Calculations on monoclinic Y12SiGeTe6Se4 in C2/m with BEEF-vdW (remark: doubtful: it includes the strain energy of another functional's geometry) yield a mixing enthalpy with respect to C2/m Y6SiTe3Se2 and C2/m Y6GeTe3Se2 of -0.175 meV atom⁻¹.